According to r²SCAN, In3Ga3AsSb5 [Cm, no. 8] has a ρ of 5.551 g cm⁻³, a mean nearest-neighbour (NN) spacing of 2.648 Å, a cell parameter a of 19.35 Å, a lattice parameter b of 4.436 Å, a c-axis length of 8.861 Å and an interaxial angle β in the conventional cell of 103.2 deg.
According to GGA-PBE, Ir3RuRh6Ni2Al12 [Fmm2] has a ρ of 8.989 g cm⁻³, a mean nearest-neighbour (NN) spacing of 2.563 Å, a cell parameter a of 6.023 Å, a lattice parameter b of 8.431 Å, a c-axis length of 25.26 Å and an average distance from Ru to its 8 nearest neighbors of 2.588 Å.